Computed values

MoCl2 on Si-terminated Mo3Si(110) was studied in rev-vdW-DF2, where its minimum bond length from adsorbed-species molybdenum to surface silicon equals 2.45 Å, its shortest Mo(adsorbate)–Mo(surface) bond length equals 2.57 Å, its minimum bond length from adsorbed-species chlorine to surface molybdenum equals 2.59 Å and its r_max(Mo–Cl), adsorbate-internal bonds equals 2.42 Å.
Within rev-vdW-DF2, MoI2 adsorbed on Mo/Si-terminated tetragonal MoSi2(110) is found to have a minimum bond length from adsorbed-species molybdenum to surface silicon of 2.35 Å, a shortest Mo(adsorbate)–Mo(surface) bond length of 2.59 Å, a minimum bond length from adsorbed-species iodine to surface molybdenum of 2.87 Å and a r_max(Mo–I), adsorbate-internal bonds of 2.75 Å.